Relaxed structures from a DFT study of these cases:
- N on O's site with added H near the interface of amorphous Al2O3 on amorphous InGaZnO4
- N on O's site near the interface of amorphous Al2O3 on amorphous InGaZnO4

They can include metastable forms and reference structures, such as a clean host or a free molecule. Learned potentials proposed many of the starting structures, and made any amorphous part.

A periodic cell (Al52Ga20HIn20NO157Zn20, charge +5, net moment 1 μB), relaxed in r2SCAN:
271
Lattice="11 0 0 0 11 0 0 0 25.6374" pbc="T T T"
Ga 8.297 3.664 0.219
O 7.516 9.444 0.324
O 0.279 9.862 0.252
In 2.536 3.85 0.473
Zn 6.884 0.239 0.713
Zn 3.527 0.5 0.662
O 5.689 7.134 0.739
Ga 5.754 5.225 1.012
O 8.944 5.264 0.98
In 10.92 6.094 1.005
In 9.4 9.065 1.028
In 3.558 7.461 1.122
O 5.839 3.171 1.189
O 1.397 7.651 1.169
Zn 10.921 2.805 1.549
O 3.865 5.232 1.5
O 9.014 2.571 1.553
O 0.402 0.904 1.721
O 3.13 2.163 1.691
O 3.381 9.821 1.686
Zn 1.488 9.587 1.809
O 0.756 4.433 2.142
O 9.725 7.477 2.449
O 5.957 0.339 2.562
Ga 5.829 2.192 2.68
O 8.824 10.43 2.66
Zn 8.458 5.829 2.763
O 6.401 5.408 2.852
Ga 10.412 0.222 3.1
O 4.21 7.601 3.153
Zn 8.918 2.812 3.426
Zn 4.346 4.778 3.355
Ga 2.856 1.98 3.461
O 0.477 9.646 3.52
In 4.327 9.853 3.543
O 1.027 6.561 3.94
Ga 10.743 7.909 3.931
O 7.151 2.395 3.979
O 4.596 2.835 4.017
Ga 0.525 4.756 3.961
In 6.11 7.177 4.026
O 9.565 4.572 4.06
O 2.998 0.39 4.334
O 1.613 3.059 4.288
In 7.433 10.907 4.274
O 10.057 1.463 4.377
Zn 2.818 7.047 4.511
O 6.044 9.247 4.599
O 8.1 6.896 4.74
O 3.566 5.317 5.027
Zn 1.704 10.044 4.987
O 3.145 8.782 5.292
Ga 5.963 2.584 5.496
Zn 0.06 2.484 5.644
In 8.458 5.088 5.775
O 10.591 8.052 5.751
O 6.319 0.851 5.869
O 8.681 10.233 5.871
In 2.527 3.88 6.048
O 0.523 4.639 5.954
O 5.621 6.731 6.036
O 6.946 3.874 6.512
In 8.597 8.216 6.509
In 4.835 8.535 6.609
Zn 0.167 6.382 6.678
O 0.945 10.535 6.719
Zn 5.244 5.089 6.837
O 4.37 3.218 6.876
O 1.574 2.284 7.04
Zn 2.633 0.608 7.076
O 9.725 2.39 7.154
In 9.918 0.2 7.255
O 9.236 6.21 7.349
O 4.312 10.482 7.274
O 1.629 7.276 7.559
O 6.877 8.813 7.634
Ga 0.917 8.953 7.716
In 6.519 10.916 7.699
O 10.17 9.009 8.376
In 7.977 2.739 8.496
O 8.351 0.396 8.614
O 6.08 1.854 8.642
Ga 4.346 2.417 8.557
In 0.251 2.905 8.678
O 4.42 8.217 8.8
O 4.996 5.374 8.86
O 3.217 0.981 9.019
N 6.266 5.932 9.077
Zn 2.692 7.35 9.108
Ga 3.928 10.078 9.114
O 2.062 9.487 9.184
O 10.944 0.884 9.29
O 7.157 5.003 9.285
Zn 9.167 5.701 9.266
O 9.504 3.783 9.542
In 6.376 8.239 9.677
O 1.609 3.928 9.847
O 5.675 10.362 9.836
Zn 1.565 0.133 10.043
Ga 9.979 8.201 10.046
O 4.232 3.179 10.217
O 10.799 6.576 10.231
O 8.258 7.457 10.184
In 9.335 0.368 10.566
Zn 6.061 1.236 10.585
O 7.888 1.882 10.69
Ga 4.19 4.98 10.665
O 3.017 6.502 10.755
Ga 2.572 2.842 11.056
O 9.974 9.544 11.316
O 1.883 1.268 11.534
In 1.066 5.434 11.489
In 9.099 3.177 11.715
O 5.405 5.812 11.78
O 3.362 9.397 11.782
Zn 7.921 6.583 11.912
Ga 4.145 7.549 11.978
O 5.852 8.368 11.981
O 5.125 1.246 12.228
O 10.947 3.772 12.203
O 2.974 4.278 12.176
O 8.078 4.815 12.41
Zn 4.927 10.348 12.449
H 5.651 5.156 12.493
O 9.984 1.133 12.556
Ga 0.804 1.212 13.021
Ga 9.867 9.059 13.138
O 8.329 7.968 13.2
O 0.547 8.272 13.33
Ga 2.265 9.148 13.298
O 3.212 7.378 13.495
Ga 5.89 2.132 13.61
O 0.756 5.633 13.59
O 7.734 2.361 13.728
O 5.74 3.982 13.725
Ga 6.657 8.483 13.794
Zn 3.801 4.394 13.907
O 1.447 10.754 13.886
Al 0.075 4.07 14.042
Al 7.709 4.217 14.041
O 6.209 10.249 14.021
O 1.029 2.567 14.187
Al 0.636 7.022 14.609
O 9.528 10.059 14.613
In 9.162 1.139 14.77
O 9.419 3.954 14.757
O 7.393 5.694 14.993
O 3.132 9.312 15.031
O 5.686 7.676 15.213
O 5.286 1.552 15.297
Al 3.608 7.58 15.325
O 4.061 5.769 15.366
O 10.167 7.297 15.526
O 3.093 3.503 15.642
Al 1.958 10.482 15.649
Al 6.1 10.995 15.638
Al 5.773 5.815 15.828
O 1.924 6.869 15.752
Al 1.322 2.535 15.996
O 0.671 4.306 15.963
Al 8.612 6.559 16.024
Al 2.366 5.146 16.11
Al 9.829 9.039 16.102
O 7.74 0.376 16.18
O 2.258 1.081 16.233
O 10.482 1.95 16.266
O 8.158 8.318 16.307
O 0.491 9.689 16.338
Al 4.577 2.814 16.394
Al 9.757 3.618 16.618
O 5.743 4.156 16.654
O 5.49 9.81 16.776
Al 6.506 8.302 16.941
O 8.892 5.188 17.133
O 8.045 2.848 17.171
O 6.621 6.457 17.348
O 3.921 7.715 17.278
Al 7.25 4.369 17.58
O 2.713 10.225 17.624
Al 7.857 1.199 17.755
O 4.256 2.022 17.9
O 2.491 5.237 17.852
Al 4.164 9.357 17.852
O 1.486 2.62 17.984
Al 2.605 1.106 18.11
Al 0.975 9.616 18.055
Al 2.716 6.913 18.347
O 10.281 3.53 18.44
O 10.147 9.123 18.461
O 6.445 0.591 18.626
O 1.358 7.991 18.569
O 9.312 0.841 18.691
Al 10.865 1.83 18.703
Al 1.136 4.329 18.662
O 6.736 8.558 18.707
O 0.86 0.241 18.804
O 0.094 5.765 18.863
Al 7.183 6.832 19.141
Al 9.425 5.074 19.197
O 7.439 4.772 19.29
O 8.924 6.865 19.298
Al 10.676 7.463 19.256
Al 5.087 1.57 19.454
O 4.53 9.381 19.627
Al 9.454 10.32 19.608
O 3.325 0.929 19.846
Al 6.36 10.016 19.79
O 3.447 6.755 19.943
O 1.891 4.24 20.33
O 0.443 1.932 20.444
O 5.952 2.847 20.444
O 5.943 6.427 20.354
O 7.978 10.224 20.493
Al 0.968 0.199 20.705
Al 4.825 7.794 20.743
Al 6.137 4.658 20.779
O 2.082 9.777 20.845
O 5.548 0.396 20.87
O 9.749 4.715 20.913
Al 3.756 10.527 20.929
O 0.088 7.493 20.986
O 10.44 10.357 21.034
Al 2.942 5.49 21.065
Al 1.314 3.002 21.473
O 6.176 8.826 21.458
O 4.37 4.608 21.672
Al 6.564 1.693 21.792
Al 0.03 5.79 21.793
Al 1.664 8.169 21.753
O 3.6 8.199 22.031
O 1.793 6.277 22.146
Al 7.593 9.629 22.116
O 8.239 2.328 22.214
O 7.183 4.852 22.288
Al 8.867 4.163 22.363
O 0.98 0.47 22.523
O 2.686 2.451 22.517
O 0.411 3.964 22.6
Al 10.602 10.211 22.832
O 3.874 10.924 22.758
Al 4.13 3.38 22.929
O 7.014 0.113 23.029
O 9.052 9.055 22.966
O 5.581 2.378 23.139
O 9.77 5.912 23.087
Al 2.461 0.83 23.296
O 0.782 8.857 23.265
Al 6.584 5.743 23.698
O 5.029 6.431 23.727
Al 9.26 7.44 23.736
Al 4.137 7.895 23.656
Al 5.357 10.81 23.741
Al 8.632 1.609 23.809
O 9.978 0.473 24.18
O 9.315 3.475 24.177
O 7.579 7.14 24.24
Al 0.097 3.874 24.285
O 5.353 9.11 24.282
O 4.053 3.466 24.716
O 2.837 8.028 24.821
O 2.144 0.479 24.962
Al 5.699 2.601 25.018
Al 1.05 8.376 24.988
O 6.674 4.55 25.07
O 7.476 1.911 25.156
O 1.042 5.077 25.167
O 10.279 7.643 25.194
Al 6.527 8.179 25.231
O 5.193 0.766 25.27
O 0.61 2.526 25.32
Al 0.426 0.684 25.462

A periodic cell (Al52Ga20HIn20NO157Zn20, charge +5, net moment 1 μB), relaxed in r2SCAN:
271
Lattice="11 0 0 0 11 0 0 0 25.6374" pbc="T T T"
Ga 8.336 3.652 0.17
O 7.545 9.457 0.297
O 0.287 9.871 0.256
In 2.51 3.854 0.478
Zn 3.502 0.527 0.676
O 5.714 7.132 0.74
Zn 6.859 0.208 0.772
Ga 5.764 5.218 0.996
O 8.955 5.265 0.96
In 10.925 6.097 1.06
In 3.562 7.469 1.091
In 9.407 9.082 1.078
O 5.831 3.142 1.204
O 1.397 7.667 1.175
O 3.871 5.245 1.448
O 8.952 2.592 1.573
Zn 10.871 2.793 1.567
O 3.37 9.797 1.603
O 0.338 0.895 1.707
O 3.05 2.178 1.666
Zn 1.482 9.618 1.849
O 0.73 4.402 2.158
O 5.902 0.288 2.535
O 9.65 7.475 2.482
Ga 5.874 2.138 2.687
O 8.797 10.434 2.689
O 6.395 5.401 2.834
Zn 8.451 5.763 2.76
Ga 10.4 0.209 3.132
O 4.201 7.632 3.102
Zn 4.38 4.692 3.26
Ga 2.862 2.025 3.462
Zn 8.859 2.781 3.461
In 4.316 9.882 3.472
O 0.476 9.649 3.561
O 0.961 6.556 3.828
O 4.615 2.823 3.926
Ga 10.695 7.921 3.946
Ga 0.539 4.725 3.997
In 6.1 7.2 3.981
O 7.14 2.167 4.063
O 9.524 4.553 4.068
O 2.95 0.366 4.184
O 10.102 1.514 4.345
O 1.691 3.121 4.34
Zn 2.678 7.197 4.305
In 7.45 10.873 4.405
O 5.999 9.243 4.596
O 3.43 5.363 4.83
O 7.962 6.833 4.872
Zn 1.689 10.164 5.099
O 3.113 8.835 5.227
H 4.161 5.92 5.344
Ga 5.83 2.391 5.581
Zn 0.071 2.456 5.672
O 10.537 7.938 5.742
In 8.444 4.998 5.812
O 8.842 10.158 5.82
O 0.528 4.642 5.949
O 5.197 6.684 5.864
O 6.37 0.701 6.063
In 2.58 3.901 6.186
O 6.771 3.869 6.405
In 8.595 8.189 6.542
O 4.184 2.459 6.567
In 4.745 8.622 6.566
Zn 0.145 6.354 6.717
O 0.974 10.485 6.851
O 1.455 2.28 7.054
Zn 5.476 5.234 7.056
O 9.662 2.312 7.156
In 9.915 0.108 7.347
Zn 2.75 0.783 7.309
O 9.196 6.124 7.395
O 6.771 8.746 7.548
O 1.604 7.207 7.627
O 4.126 10.394 7.645
O 3.731 4.716 7.841
Ga 0.983 8.9 7.891
In 6.276 10.907 8.011
Ga 4.33 2.884 8.418
O 10.149 8.937 8.395
In 8.043 2.549 8.52
O 8.265 0.292 8.685
O 6.009 1.994 8.673
In 0.282 2.885 8.714
O 4.337 7.836 8.669
N 6.409 5.621 8.755
Zn 2.925 6.381 8.758
O 3.099 1.647 9.18
O 10.857 0.887 9.348
O 7.131 4.779 9.301
Zn 9.317 5.644 9.314
O 1.949 9.585 9.331
Ga 3.785 9.513 9.417
O 9.531 3.739 9.541
In 6.324 7.904 9.499
O 1.604 3.995 9.88
O 5.585 9.966 9.909
Zn 1.599 0.303 10.011
Ga 9.883 8.155 10.071
O 4.576 3.498 10.244
O 8.194 7.294 10.16
O 10.776 6.578 10.3
In 9.257 0.349 10.648
O 7.868 1.943 10.72
Zn 5.931 2.057 10.691
O 2.991 6.403 10.736
Ga 2.764 2.823 10.794
Ga 4.301 5.081 11.119
O 5.574 6.366 11.305
O 9.802 9.485 11.339
O 1.942 1.378 11.529
In 1.14 5.444 11.49
O 3.444 9.386 11.557
In 9.128 3.224 11.72
Ga 4.288 7.665 11.941
Zn 7.601 6.577 11.978
Zn 5.265 10.391 12.001
O 5.21 1.254 12.237
O 3.095 4.149 12.233
O 10.929 3.872 12.254
O 5.899 8.604 12.299
O 8.002 4.789 12.413
O 10.018 1.169 12.539
Ga 0.848 1.3 12.966
Ga 9.851 8.955 13.133
Ga 2.349 9.204 13.182
O 8.332 7.856 13.308
O 0.609 8.299 13.27
O 3.285 7.471 13.428
O 0.943 5.62 13.637
Ga 5.986 1.975 13.721
O 7.818 2.333 13.817
O 5.776 3.829 13.81
O 1.503 10.793 13.787
Ga 6.748 8.645 13.949
Al 7.655 4.197 14.046
Zn 3.898 4.268 13.963
Al 0.085 4.128 14.061
O 0.967 2.579 14.231
O 6.509 10.438 14.175
Al 0.745 7.069 14.553
O 9.567 10.029 14.586
In 9.226 1.097 14.791
O 9.427 4.097 14.795
O 3.154 9.356 14.993
O 7.359 5.662 15.052
O 4.082 5.795 15.324
Al 3.663 7.634 15.281
O 5.722 7.729 15.302
O 5.367 1.549 15.441
O 10.254 7.315 15.459
Al 1.953 10.516 15.543
O 3.107 3.51 15.684
Al 6.247 0.042 15.789
O 1.984 6.934 15.755
Al 5.763 5.862 15.879
Al 8.709 6.527 15.887
Al 1.321 2.558 16.017
O 0.687 4.339 16.006
Al 2.385 5.183 16.073
Al 9.864 9.035 16.066
O 2.228 1.075 16.237
O 7.896 0.392 16.33
O 10.478 1.998 16.332
O 8.219 8.26 16.313
O 0.517 9.722 16.316
Al 4.615 2.853 16.428
Al 9.77 3.689 16.627
O 5.722 4.214 16.738
O 5.579 9.83 16.859
Al 6.569 8.291 16.981
O 8.064 2.954 17.228
O 8.95 5.291 17.171
O 3.95 7.758 17.273
O 6.601 6.46 17.442
Al 7.268 4.497 17.589
O 2.752 10.25 17.679
Al 7.921 1.308 17.829
O 2.466 5.283 17.833
O 4.247 2.044 17.913
Al 4.205 9.387 17.854
O 1.509 2.63 18
Al 1.012 9.652 18.022
Al 2.621 1.112 18.1
Al 2.736 6.956 18.294
O 10.33 3.599 18.466
O 1.347 8.001 18.532
O 10.161 9.153 18.46
O 6.486 0.666 18.663
Al 10.898 1.869 18.703
Al 1.164 4.339 18.663
O 0.872 0.255 18.816
O 9.342 0.921 18.796
O 6.825 8.585 18.75
O 0.149 5.774 19.122
Al 7.23 6.86 19.186
Al 10.687 7.501 19.203
O 7.482 4.82 19.331
Al 9.435 5.069 19.287
Al 5.088 1.615 19.439
O 8.977 6.885 19.418
O 4.583 9.421 19.642
Al 9.482 10.353 19.617
Al 6.407 10.06 19.791
O 3.347 0.967 19.864
O 3.497 6.792 19.885
O 1.972 4.199 20.301
O 5.931 2.909 20.428
O 5.978 6.469 20.399
O 0.466 1.945 20.463
O 8.015 10.252 20.531
Al 0.999 0.214 20.703
Al 4.848 7.829 20.738
Al 6.139 4.706 20.787
O 5.58 0.441 20.897
O 2.151 9.813 20.862
Al 3.811 10.588 20.93
O 9.707 4.6 21
Al 2.972 5.505 20.959
O 0.146 7.613 20.989
O 10.503 10.291 21.028
Al 1.385 2.995 21.472
O 6.176 8.863 21.489
O 4.354 4.648 21.68
Al 6.508 1.774 21.752
Al 10.998 5.66 21.817
Al 1.757 8.286 21.811
O 1.705 6.363 21.919
O 3.619 8.145 22.053
Al 7.622 9.598 22.126
O 8.194 2.233 22.239
O 7.164 4.815 22.305
Al 8.771 4.006 22.396
O 0.995 0.474 22.521
O 2.738 2.426 22.506
O 0.569 4.029 22.616
Al 10.63 10.213 22.844
O 3.897 10.907 22.77
Al 4.136 3.409 22.948
O 9.091 9.041 22.946
O 7.071 0.048 23.133
O 5.581 2.388 23.14
O 9.86 6.021 23.078
Al 2.478 0.827 23.305
O 0.819 8.875 23.285
Al 6.606 5.729 23.721
O 5.04 6.39 23.741
Al 4.166 7.858 23.681
Al 8.42 1.279 23.767
Al 9.283 7.463 23.78
Al 5.359 10.777 23.78
O 9.314 3.62 24.129
O 9.941 0.415 24.15
O 7.59 7.142 24.232
Al 0.084 3.913 24.282
O 5.355 9.08 24.305
O 4.051 3.467 24.724
O 2.822 7.973 24.789
O 2.125 0.506 24.961
Al 5.695 2.594 25.045
Al 1.047 8.377 25.029
O 7.476 1.891 25.146
O 6.678 4.527 25.075
O 1.043 5.097 25.183
O 10.277 7.666 25.238
Al 6.557 8.176 25.25
O 5.184 0.761 25.271
O 0.533 2.533 25.303
Al 0.402 0.695 25.47

A periodic cell (Al52Ga20HIn20NO157Zn20, charge +4), relaxed in r2SCAN:
271
Lattice="11 0 0 0 11 0 0 0 25.6374" pbc="T T T"
Ga 8.332 3.615 0.285
O 7.517 9.499 0.323
O 0.283 9.9 0.262
In 2.507 3.858 0.494
Zn 3.527 0.609 0.733
O 5.666 7.183 0.697
Zn 6.905 0.301 0.754
O 9.043 5.199 0.958
Ga 5.781 5.274 0.998
In 10.965 6.117 1.046
In 9.397 9.063 1.008
In 3.563 7.471 1.121
O 5.843 3.211 1.21
O 1.409 7.709 1.167
O 3.888 5.266 1.437
O 9.036 2.565 1.709
Zn 10.964 2.875 1.71
O 0.363 0.931 1.772
O 3.066 2.198 1.799
Zn 1.481 9.637 1.83
O 3.364 9.963 1.818
O 0.913 4.515 2.131
O 9.607 7.456 2.433
O 6.125 0.511 2.603
O 8.857 10.362 2.675
Ga 5.922 2.35 2.779
O 6.503 5.503 2.753
Zn 8.508 5.661 2.768
Ga 10.393 0.243 3.143
O 4.188 7.604 3.14
Zn 4.154 4.666 3.253
O 0.453 9.669 3.531
Ga 2.83 2.012 3.607
Zn 8.951 2.792 3.611
In 4.211 9.823 3.694
O 0.956 6.714 3.874
Ga 10.612 7.946 3.891
O 4.551 2.861 4.012
Ga 0.931 4.825 4.007
O 7.106 3.002 4.053
O 9.684 4.584 4.084
In 6.077 7.074 4.063
O 1.33 2.9 4.156
In 7.39 10.739 4.179
Zn 2.786 7.08 4.449
O 2.951 0.455 4.638
O 9.943 1.284 4.598
O 2.902 5.127 4.607
O 5.986 9.172 4.597
O 7.93 6.798 5.042
Zn 1.576 9.915 5.09
O 3.112 8.783 5.305
Ga 6.023 2.734 5.58
O 6.434 0.957 5.672
Zn 0.228 2.719 5.691
O 10.433 8.151 5.685
In 8.645 4.976 5.849
O 5.099 6.509 5.886
O 8.416 10.137 5.94
O 0.624 4.804 5.997
In 2.653 4.358 6.558
Zn 0.186 6.566 6.599
In 4.814 8.404 6.648
In 9.862 0.423 6.727
O 7.164 3.812 6.74
In 8.578 8.126 6.675
O 0.869 10.661 6.737
Zn 2.715 0.766 6.756
O 4.565 3.246 6.793
O 1.753 2.508 7.08
O 9.877 2.563 7.091
O 4.549 10.401 7.216
Zn 5.371 5.212 7.296
In 6.699 10.828 7.409
O 9.341 6.169 7.464
O 1.517 7.581 7.485
O 6.82 8.69 7.723
Ga 0.87 9.218 7.955
O 3.524 5.381 8.182
O 8.518 0.474 8.371
Ga 4.451 2.329 8.424
In 8.051 2.662 8.432
O 10.115 8.988 8.492
O 6.148 1.656 8.574
In 0.376 2.959 8.731
O 3.275 0.945 8.75
N 6.447 5.802 8.845
O 4.365 8.176 8.806
Zn 2.689 7.162 8.875
Ga 3.957 10.08 9.004
O 7.267 5.005 9.293
Zn 9.357 5.592 9.323
O 2.106 9.651 9.266
O 0.08 1.011 9.38
O 9.52 3.676 9.595
O 1.552 4.284 9.764
In 6.249 8.02 9.786
Zn 1.762 0.389 10.014
O 4.283 3.209 10.02
Ga 3.384 4.877 10.066
Ga 9.873 8.183 10.114
O 8.167 7.503 10.246
O 5.444 10.285 10.186
In 9.454 0.306 10.397
Zn 6.13 1.094 10.514
O 7.919 1.706 10.658
O 4.958 5.932 10.744
O 10.432 6.512 10.694
O 2.558 6.595 10.73
H 5.619 5.426 11.242
O 9.994 9.552 11.345
O 2.105 1.365 11.595
Ga 3.502 2.517 11.606
In 0.977 5.308 11.569
In 9.062 3.027 11.761
Ga 3.928 7.437 11.802
Zn 8.485 6.531 11.95
O 3.272 9.265 11.87
O 5.74 8.149 11.99
O 3.07 4.212 12.136
O 4.99 1.463 12.168
Zn 4.968 10.197 12.232
O 10.904 3.647 12.28
O 8.079 4.77 12.355
O 10.027 1.079 12.549
Ga 0.844 1.325 12.95
O 8.359 7.987 13.21
Ga 9.858 9.129 13.166
Ga 2.127 9.26 13.271
O 0.536 8.271 13.399
O 3.534 6.927 13.479
Ga 5.856 2.222 13.64
O 7.705 2.332 13.64
Zn 4.035 4.998 13.63
O 0.594 5.618 13.619
Ga 6.595 8.374 13.692
O 5.779 4.056 13.788
O 6.14 10.199 13.882
O 1.433 10.84 13.9
Al 7.697 4.232 14.011
Al 0.048 4.018 14.109
O 1.036 2.552 14.247
Al 0.604 6.991 14.661
O 9.555 10.08 14.669
In 9.207 1.175 14.775
O 9.38 3.811 14.784
O 3.048 9.17 14.925
O 7.464 5.694 15.007
O 5.716 7.642 15.211
O 5.252 1.526 15.252
Al 3.658 7.487 15.302
Al 6.085 10.956 15.52
O 4.125 5.702 15.553
O 10.174 7.272 15.623
O 1.97 6.781 15.687
Al 1.975 10.44 15.651
O 3.054 3.447 15.762
Al 5.846 5.746 15.861
Al 1.388 2.517 16.032
O 0.632 4.277 16.009
O 7.699 0.384 16.11
Al 2.416 5.078 16.138
Al 8.599 6.557 16.126
Al 9.844 9.029 16.138
O 2.279 1.026 16.258
O 10.524 1.899 16.348
Al 4.57 2.799 16.394
O 8.176 8.337 16.35
O 0.522 9.645 16.351
Al 9.803 3.578 16.656
O 5.813 4.085 16.684
O 5.483 9.805 16.711
Al 6.506 8.3 16.908
O 8.097 2.773 17.217
O 8.904 5.13 17.168
O 6.686 6.455 17.338
O 3.938 7.709 17.286
Al 7.297 4.266 17.626
O 2.743 10.177 17.615
Al 7.859 1.117 17.732
O 4.297 1.971 17.9
O 2.478 5.229 17.884
Al 4.208 9.342 17.861
O 1.515 2.59 18.017
Al 2.633 1.075 18.119
Al 1.007 9.585 18.066
Al 2.747 6.897 18.36
O 10.305 3.502 18.483
O 10.172 9.097 18.478
O 6.463 0.535 18.645
O 1.376 7.959 18.582
O 9.322 0.775 18.674
Al 10.879 1.786 18.671
Al 1.136 4.303 18.684
O 6.706 8.549 18.69
O 0.889 0.208 18.813
O 0.093 5.744 18.89
Al 7.185 6.826 19.13
Al 9.432 5.055 19.215
O 7.45 4.742 19.314
O 8.925 6.854 19.29
Al 10.69 7.44 19.265
Al 5.107 1.537 19.462
O 4.538 9.369 19.646
Al 9.469 10.285 19.627
Al 6.371 9.992 19.81
O 3.346 0.902 19.857
O 3.461 6.741 19.965
O 5.952 6.413 20.346
O 0.447 1.91 20.443
O 1.883 4.228 20.359
O 5.957 2.828 20.457
O 7.993 10.185 20.51
Al 0.977 0.191 20.715
Al 6.147 4.646 20.791
Al 4.835 7.778 20.759
O 5.563 0.378 20.895
O 9.749 4.718 20.937
O 2.084 9.77 20.86
O 0.089 7.487 21
Al 3.763 10.508 20.957
Al 2.944 5.474 21.081
O 10.449 10.351 21.056
Al 1.297 2.985 21.492
O 6.191 8.804 21.471
O 4.377 4.594 21.684
Al 6.568 1.688 21.813
Al 0.037 5.783 21.811
Al 1.666 8.167 21.767
O 3.607 8.22 22.038
Al 7.594 9.628 22.142
O 8.24 2.331 22.226
O 1.801 6.276 22.159
O 7.189 4.857 22.301
Al 8.87 4.162 22.385
O 0.99 0.471 22.54
O 2.683 2.454 22.534
O 0.401 3.949 22.627
O 3.873 10.939 22.788
Al 10.611 10.225 22.856
O 7.021 0.125 23.049
Al 4.13 3.375 22.951
O 9.059 9.067 22.996
O 9.78 5.914 23.11
O 5.587 2.375 23.167
Al 2.46 0.843 23.329
O 0.789 8.864 23.279
Al 6.596 5.758 23.71
O 5.043 6.453 23.691
Al 4.157 7.923 23.661
Al 8.646 1.634 23.826
Al 9.276 7.446 23.755
Al 5.36 10.854 23.775
O 9.988 0.5 24.199
O 9.311 3.469 24.192
Al 0.082 3.91 24.321
O 7.59 7.161 24.259
O 5.371 9.142 24.271
O 4.042 3.462 24.738
O 2.861 8.083 24.833
O 2.141 0.549 25.009
Al 1.064 8.408 25.005
Al 5.703 2.639 25.056
O 6.689 4.563 25.076
O 1.051 5.125 25.15
O 7.503 1.933 25.2
O 10.295 7.66 25.209
Al 6.54 8.227 25.232
O 5.198 0.798 25.311
O 0.57 2.581 25.405
Al 0.413 0.738 25.514
